{"formula": "TiCrCN", "sg": "P4/mmm", "xc": "MACE-MPA-0 (machine-learned potential)", "remark": "not the ground state", "lowest optical phonon at the zone centre (negative if imaginary) [cm⁻¹]": 90.40}
{"formula": "SnZrO₃", "sg": "Pm3̄m", "case": "at p = 5 GPa", "xc": "GGA-PBE", "lowest optical phonon at the zone centre (negative if imaginary) [cm⁻¹]": -180.7}
{"formula": "wurtzite indium phosphide", "sg": "P6₃mc", "case": "(0001) in-plane biaxial strain of -1%", "xc": "GFN1-xTB (tight binding)", "lowest optical phonon at the zone centre (negative if imaginary) [cm⁻¹]": 44.86}
{"formula": "tetragonal BTO", "sg": "P4mm", "experiment": "electronic permittivity 5.76 (square of refractive index), refractive index 2.39 (single crystal, wavelength not explicitly stated), size of the birefringence 0.064 (single crystal, at 600 nm)", "xc": "GGA-PBEsol", "lowest optical phonon at the zone centre (negative if imaginary) [cm⁻¹]": -118.6, "mean electronic relative permittivity": 6.206, "long-wavelength refractive index (mean over directions)": 2.491, "birefringence (extraordinary less ordinary index)": -0.158}
{"formula": "RbLuTi2O6", "sg": "Amm2", "xc": "MACE-MPA-0 (machine-learned potential)", "lowest optical phonon at the zone centre (negative if imaginary) [cm⁻¹]": 16.84}
{"formula": "L10 iron palladium", "sg": "P4/mmm", "case": "at p = 7.5 GPa", "xc": "PET-OMat-S (machine-learned potential)", "lowest optical phonon at the zone centre (negative if imaginary) [cm⁻¹]": 207.8}
{"formula": "ordered W₀.₅Mo₀.₅N", "sg": "Pmm2", "xc": "DFT-LDA", "lowest optical phonon at the zone centre (negative if imaginary) [cm⁻¹]": 119.8}
{"formula": "HfSnS₄", "sg": "P2/m", "xc": "rVV10", "lowest optical phonon at the zone centre (negative if imaginary) [cm⁻¹]": 37.53}
{"formula": "InGe₂TaO₆", "sg": "P4/mmm", "xc": "MACE-MPA-0 (machine-learned potential)", "lowest optical phonon at the zone centre (negative if imaginary) [cm⁻¹]": -292.4}
{"formula": "mercury(II) oxide", "sg": "P3₂21", "case": "(0001)-plane biaxial strain: +1.5%, cell clamped out of plane", "xc": "MACE-MPA-0+D3(BJ) (machine-learned potential)", "lowest optical phonon at the zone centre (negative if imaginary) [cm⁻¹]": 41.89}
{"formula": "6H-Ba₄Ta₂O₉", "sg": "P6₃/m", "case": "(0001) in-plane biaxial strain of +2.4%", "xc": "PET-OMAD-S (machine-learned potential)", "lowest optical phonon at the zone centre (negative if imaginary) [cm⁻¹]": 36.57}
{"formula": "pyrite-type RhSe2", "sg": "Pa-3", "xc": "PET-OMAD-S (machine-learned potential)", "lowest optical phonon at the zone centre (negative if imaginary) [cm⁻¹]": 85.29}